According to RPBE, transgranular (lattice) diffusion of Ag in fcc Ir (remark: the same calculation in r2SCAN missed its lab check) has a migration energy of the substitutional silver–iridium vacancy complex of 2.42 eV.
At the r2SCAN+rVV10 level, initially clean InP(110) after adsorption of 12.2 Br atoms per nm² (lateral cell area of 1.47 nm²) (remark: a rebuilt layer, which a real surface needn't reach) shows a mean QTAIM (Bader) atomic charge in the starting surface, surface In subsequently bonded to 1 added Br of 0.94 e, a mean net atomic charge (Bader) after modification, surface In with 1 added Br neighbors of 1.07 e, an initial mean bond distance to back-bonded P neighbours, intact bonds, for surface In that takes up 1 added Br of 2.565 Å and a mean In–P back-bond length after modification, intact back bonds of surface In bonded to 1 added Br of 2.601 Å.
At the DFT (PBEsol) level, H diffusion along the (20-21)[1-210] symmetric tilt grain boundary in hcp Ru (remark: the same calculation in r2SCAN missed its lab check) shows an interstitial H Em ∥ [1-210] of 0.10 eV and an interstitial H Em ∥ [10-1-4] of 0.95 eV.
At the r2SCAN on r2SCAN+rVV10 geometries level, the reaction Zn-O + H2 → Zn-H + H-O of one molecule with one Zn-O bond in amorphous phase of Zn₂SiO₄ (for one 1.87 Å Zn–O linkage taken as typical, its attacked Zn having 4 bonds to O and its outgoing O having 1 to Si and 2 to Zn, at 111° and 127° to the linkage) (remark: not checked against measurements; a learned potential made the glass; the search is unsure in glasses with a metal) shows a reactant complex energy with respect to the isolated molecule and the empty glass of 0.02 eV.
At the DD-PBE0 on HSE06 geometries level, S on C's site next to interstitial F in 4H-SiC in P63mc (4H polytype, charge 0, spin 1/2, on the hexagonal site of C, about Cs symmetry, nucleus: Si with 4 C at 1.88 to 1.92 Å, 5.79 Å from the atom with the most spin) (remark: probably depends on the cell's size; a mean over unlike nuclei or directions) shows a Voronoi spin population of the atom of 0.010 electrons.
According to DFT (r2SCAN), the F_O defect in hexagonal La₂O₃ (on O bonded to 6 La at 2.73 Å on average, magnetization 0 μB per cell at charge +1 and 1 μB per cell at charge 0) (remark: the host itself traps this carrier about as well; this method missed its lab check) has a (0/+1) CTL above the VBM of 4.20 eV and a (0/+1) CTL below the CBM of 0.02 eV.
At the optB88-vdW//rev-vdW-DF2 level, HCOOH* decomposition to CHOH* + O* over Mo(110) in the presence of coadsorbed ethylcyclopentadienyl (EtCp) at 2.3 nm⁻² (simulation cell of 1.75 nm² in the surface plane) (remark: the same calculation in rev-vdW-DF2 missed its lab check on clean surfaces' barriers; the clean surface's cell may differ in width) shows a coverage-induced shift of the transition-state energy from its clean-surface value, both relative to the gas phase of 0.41 eV.
At the DFT (r2SCAN) level, an O atom (neighbours Ga at 1.87 Å (which has 4 O), Ga at 1.93 Å (4 O), In at 2.13 Å (6 O); 1.46 Å from the defect) at an O vacancy (charge +2; the missing O was bonded to 1 In and 2 Ga; nearest metals Ga at 1.7 Å, In at 2.4 Å, Ga at 2.9 Å, Ga at 3.0 Å and In at 3.4 Å) in amorphous In-Ga-Zn oxide (In:Ga:Zn = 3:2:1) (remark: such values missed their lab check; a learned potential made the glass; includes a lasting rearrangement of the glass) shows a ¹⁷O QCC (C_Q) of 6.63 MHz and an EFG asymmetry parameter η of 0.50.
At the hybrid DFT (HSE06) level, V_O–Si_Hf in o-HfO₂ in Pca2₁, orthorhombic (charge -3, spin 1/2, on the O site with 3 Hf at a mean 2.10 Å, about C1 symmetry, nucleus: Hf with 6 O at 2.08 to 2.76 Å and 1 Si at 2.59 Å, 2.59 Å from the atom with the most spin) (remark: the electron may be partly the host's own) shows a Voronoi spin population of the atom of 0.216 electrons, an integrated s spin density inside the atomic PAW sphere of 0.001 electrons, a p-projected spin magnetization within the atom's PAW sphere of 0.002 electrons and an integrated d spin density inside the atomic PAW sphere of 0.163 electrons.
According to r2SCAN with half a core hole, the O atom (of those within 4 Å) whose 1s level changes most at an O vacancy (charge +2) in a-GaZnO (Ga:Zn = 1:1) (remark: such values missed their lab check; a learned potential made the glass; most sites include a lasting rearrangement of the glass) has an O K-edge XAS onset shift vs. the same atom without the defect (mean of 36 sites) of -0.03 eV, an O K-edge absorption onset shift relative to the same atom without the defect, minimum over 36 sites of -0.99 eV, a shift of the O K-edge absorption threshold with respect to the same atom in the absence of the defect, maximum across 36 sites of 1.16 eV, a variability (1 SD) of the O K-edge absorption threshold shift across 36 sites of 0.47 eV, an O K-edge onset shift relative to the same atom without the defect, averaged over the 12 sites bonded to 2 Ga and 1 Zn of -0.08 eV and an O K-edge onset shift relative to the same atom without the defect, averaged over the 3 sites bonded to 2 Ga and 2 Zn of 0.26 eV.
At the DFT (r2SCAN) level, substitutional Sb on the Ru site in amorphous Ru₇₀Ta₃₀ (averaged over sites) (remark: not checked against measurements; a learned potential made the glass; only 2 sites gave a value; sites were chosen for an easy hop of the host's atom) shows an E_bind to an adjacent Ru vacancy (> 0 for attraction) of 0.58 eV and an Em into a neighbouring V_Ru of 0.36 eV.
According to r2SCAN+rVV10//rev-vdW-DF2, atomic Cl adsorbed on Al/Cu-terminated η2-CuAl(001) (axes b < c < a) (remark: the same calculation in rev-vdW-DF2 missed its lab check) has an Ead (negative = bound) of -4.11 eV and a formation energy (reference species: HCl(g), H₂(g)) of -1.84 eV.
At the rev-vdW-DF2 level, the reaction CH2N* → CH2* + N* on Al/Ru-terminated RuAl(110) shows a transition-state C–N bond length for the bond being broken of 1.92 Å, an imaginary frequency of the transition state (magnitude, rigid slab) of 415 cm⁻¹, a net adsorbate charge at the transition state from Bader analysis of -1.44 e and a ZPE(TS) − ZPE(reactant state) of -0.13 eV.
At the transition-state theory on r2SCAN+rVV10 level, the reaction In-O + NH3 → In-NH2 + H-O of one molecule with one In-O bond in amorphous InGaZnO4 (at one 2.13 Å bond picked as typical, with the attacked In bonded to 5 O, and the leaving O to 1 Ga, 2 Zn and 1 In at angles of 110°, 114° and 116° to the bond) (remark: not checked against measurements; a learned potential made the glass; other bonds change too; the search is unsure in glasses with a metal; rough, as the saddle's unstable mode wasn't resolved; no tunnelling or back reaction) shows a common logarithm of the rate per bond in s⁻¹ at sorption equilibrium with 1 bar of gas at 400 °C of -10.5 and a common logarithm of the rate per bond in s⁻¹ at sorption equilibrium with 1 bar of gas at 900 °C of -4.1.
According to DD-PBE0 on HSE06 geometries, the Ag_Zr defect in m-ZrO₂ (charge 0, spin 1/2, about C1 symmetry, nucleus: Zr with 7 O at 2.08 to 2.18 Å, 2.08 Å from the atom with the most spin) (remark: a lower, rearranged state exists; the isotropic part is numerically unsure by about 3 MHz; the isotropic part lacks core polarization) has a ⁹¹Zr Fermi contact term A_iso of 12.8 MHz.
According to rev-vdW-DF2, the reaction Al(CH₃CH(CH₂)CH₃)2(EtCp)* → Al(CH₃CH(CH₂)CH₃)2* + (EtCp)* on Al-terminated NiAl(100) (remark: this method missed its lab check; the path may not begin at the reactant's pose; further bonds break past the saddle) has a transition-state energy referenced to the vapor-phase reactant of -2.30 eV.
At the binary-encounter-Bethe (BEB) theory on G0W0 levels//ωB97X-D3(BJ) level, gaseous TiCl(OH) (name: chloro(hydroxo)titanium) (remark: not checked against measurements) shows a kiz (Maxwellian, Te = 2 eV) of 4.1e-16 m³/s, a kiz (Maxwellian, Te = 3 eV) of 2.8e-15 m³/s, a kiz (Maxwellian, Te = 5 eV) of 1.6e-14 m³/s and a kiz (Maxwellian, Te = 10 eV) of 7.5e-14 m³/s.
At the LAK on r2SCAN geometries level, an O atom (bonded to 2 In and 2 Zn; 3.05 Å from the defect) at an O vacancy holding two H (charge +2; as one H on metal and a hydroxyl; the missing O was bonded to 2 In, 1 Ga and 1 Zn; nearest metals In at 2.2 Å, Zn at 2.2 Å, In at 2.3 Å, Ga at 2.3 Å and In at 3.4 Å) in amorphous multicomponent oxide with In, Ga and Zn cations in a mole ratio of 5:1:3 (remark: such values missed their lab check; a learned potential made the glass) shows a ¹⁷O QCC (C_Q) of 3.20 MHz.
At the ωB97M-V/SMD//B3LYP-D4 level, the aqueous cleavage of the Sn-O bond of Sn(OH)3-OSn(OH)2CH3 (a cluster model of a tin-oxo resist) by HF with H3O⁺ (3 additional explicit water molecules, 1 M preassociated etchant, incoming ligand binds to the metal first) (remark: this method missed its lab check; includes the metal's uptake of water; the metal may hold too few waters; forms with a further bridge, which can be much lower, were left out) shows a Gibbs free energy of the first transition state (Sn-F bond formation and H transfer) relative to the separated reactants at 25 °C of -55.4 kJ mol⁻¹, a relative Gibbs energy ΔG of the intermediate (bond uncleaved, incoming non-water group bound to the metal, 25 °C, separated reactants as zero) of -126.0 kJ mol⁻¹, a G(TS2) − G(separated reactants) for the Sn–O bond-breaking step at 25 °C of -77.6 kJ mol⁻¹ and a relative Gibbs energy of the post-reaction complex (25 °C, separated reactants as zero) of -104.3 kJ mol⁻¹.
According to DD-r2SCAN, the Ge_Hf defect in tetragonal HfSiO₄ in I4₁/amd, tetragonal (total spin moment of 0 μB in the 0 charge state and 1 μB in the -1 charge state) (remark: one charge is never the lowest (negative U)) has a ΔQ (0/-1) of 3.51 amu^½ Å and a maximum ionic displacement between the 0 and -1 charge states of 0.29 Å.
According to LAK ΔSCF on r2SCAN geometries, an O atom (neighbours Zn at 1.90 Å (which has 4 O), Zn at 2.02 Å (4 O), Zn at 2.04 Å (4 O), In at 2.07 Å (5 O); 2.38 Å from the defect) at an O vacancy (charge +2; the missing O was bonded to 2 In and 2 Zn; nearest metals Zn at 2.3 Å, Zn at 2.4 Å, In at 2.5 Å, In at 2.6 Å and Zn at 2.9 Å) in a-InZnO (In:Zn = 1:3) (remark: not checked against measurements; a learned potential made the glass; without the cell's charged background, about 0.2 eV higher per unit of positive charge) has an O 1s chemical shift in binding energy, referenced to the average of all O sites in the defect-free film of 0.58 eV.
At the LAK on r2SCAN geometries level, a Ga atom (bonded to 4 O at 1.82 to 1.89 Å) (the higher in coupling of 2 such) in amorphous multicomponent oxide with In, Ga and Zn cations in a mole ratio of 4:1:1 (defect-free quenched configuration #7) (remark: such values missed their lab check; a learned potential made the glass) shows a nuclear quadrupole coupling constant C_Q of ⁷¹Ga of 13.1 MHz.
According to r2SCAN ΔSCF on r2SCAN+rVV10 geometries, a Cl atom (in Cl4W; bonded to W, and to Pt of the surface) of the adsorbed product of the step WCl5 → WCl4* + Cl* on bare Pt(111) slab (coverage = 0.94/nm2) (remark: not checked against measurements; the program warned about the relaxation's electronic state; the product may have lower forms) has a Cl 2p3/2 BE shift (after adding the work function of the surface without adsorbates, reference: Cl attached to H in HCl vapor) of -3.84 eV, a Cl 2p3/2 BE shift, initial-state part (adsorbate-free surface WF added, reference: Cl bonded to H in gas-phase HCl) of 0.72 eV and a Cl 2p3/2 BE shift due to final-state effects, referenced to Cl bound to H in HCl vapor (WF of the adsorbate-free surface added to the BE) of -4.56 eV.
At the rev-vdW-DF2//r2SCAN+rVV10 level, the reaction HfBr3* + F* + HBr(g) → HfBr4* + HF(g) at a top Hf atom (originally bonded to 6 F; already out on the surface, 6.3 Å from its lattice site) on fluorinated monoclinic HfO2(-111), with 18.3 F per nm² (in a rebuilt form of the surface, 1.31 nm² cell) (remark: not checked against measurements; a state may be metastable; the surface has many rebuilt forms, and lower ones may exist; the surface is metastable, as it has a lower form) shows a ΔE_uptake of the ligand of 0.52 eV.
At the transition-state theory on r2SCAN+rVV10 level, the reaction B-O + HCl → B-Cl + H-O of one molecule with one B-O bond in BSG oxide with a 4:15 B-to-Si atomic ratio (simulation cell Si₃₀B₈O₇₂) (attack on B with 3 O ligands, at one bond of length 1.36 Å selected for a low TS, leaving O attached to 1 B and 1 Si at 138° relative to the bond) (remark: not checked against measurements; the glass is a bond-switching model; may be several orders of magnitude too high; the attacked bond doesn't fully break; no tunnelling or back reaction) shows a decadic logarithm of the rate coefficient in s⁻¹ for a molecule in the site neighbouring the bond at 25 °C of -3.6 and a common logarithm of the rate per bond in s⁻¹ at sorption equilibrium with 1 bar of gas at 25 °C of -3.8.
According to r2SCAN+rVV10, AlN(0001), with three F for every four top Al atoms, after adsorbing 6.0 HF per nm² (1.00 nm² cell) (remark: a rebuilt layer, which a real surface needn't reach; the polar slab has an unscreened field) has a vacuum-referenced VBM of the slab's upper half of -7.18 eV and a LUMO energy of the top half of the slab with respect to the vacuum level of -2.84 eV.
According to DFT (PBEsol), a Fe adatom on Rh(110) has an energy change on exchange with a top-layer atom of 0.138 eV.
According to PBEsol on r2SCAN geometries, an extra Sb atom in amorphous Ni50Zr50 (relaxed from the largest voids, mean over sites) (remark: the same calculation in r2SCAN missed its lab check; a learned potential made the glass; single hops understate the barrier to diffusion) has a single-hop diffusion barrier, easiest hop of 1.00 eV.
According to LAK on r2SCAN geometries, an O atom (neighbours Ga at 1.87 Å (which has 4 O), Ga at 1.98 Å (4 O), Ga at 1.99 Å (4 O), In at 2.28 Å (6 O); H at 2.28 Å; 2.28 Å from the defect) at an O vacancy holding two H (charge 0; as two H on metals; the missing O was bonded to 3 Ga; nearest metals Ga at 2.0 Å, Ga at 2.1 Å, Ga at 2.5 Å, Ga at 3.4 Å and In at 3.5 Å) in a-InGaO (In:Ga = 1:5) (remark: such values missed their lab check; a learned potential made the glass) has a ¹⁷O QCC (C_Q) of -1.70 MHz and an EFG asymmetry parameter η of 0.83.
According to DD-RSH-CAM, interstitial Pt in zinc-blende CdS in F-43m (remark: a lower state may be missing; spin-orbit coupling matters here, and is left out; less sure for a partly filled d or f shell; this method missed its lab check) has a (+1/+2) CTL above the VBM of 0.71 eV, a (+1/+2) CTL below the CBM of 1.97 eV, a (0/+1) CTL above the VBM of 1.18 eV and a (0/+1) CTL below the CBM of 1.50 eV.
According to PBEsol ΔSCF on r2SCAN+rVV10 geometries, an N atom (in C8H24N4Ta; bonded to 2 C and Ta, and to Ti of the surface; one of 2 alike) of reacted Ta(NMe2)5 (split into C8H24N4Ta (on Si and Ti) and C2H6N (on Ti)) on clean (001)-oriented C54 TiSi₂ surface (coverage = 0.64/nm2) (remark: not checked against measurements; the thin slab distorts; the surface is metastable, as it has a lower form; other products may be lower) has a core-level N 1s binding-energy shift (relative to N bonded to 2 C and Ta in gaseous Ta(NMe2)5, a mean over 5 such atoms, after adding the adsorbate-free surface's work function) of -0.79 eV.
According to G0W0@ωB97X-D3(BJ)//ωB97X-D3(BJ), gaseous Nb(NtBu)(NEt2)2 (name: (tert-butylimido)bis(diethylamido)niobium) (remark: not checked against measurements) has a BE of occupied level 19 (levels counted from the highest, degeneracies grouped) of 14.8 eV, a BE of occupied level 20 (levels counted from the highest, degeneracies grouped) of 15.5 eV, a BE of occupied level 21 (levels counted from the highest, degeneracies grouped) of 15.9 eV, a BE of occupied level 22 (levels counted from the highest, degeneracies grouped) of 16.4 eV, a BE of occupied level 23 (levels counted from the highest, degeneracies grouped) of 17.0 eV and a BE of occupied level 24 (levels counted from the highest, degeneracies grouped) of 18.8 eV.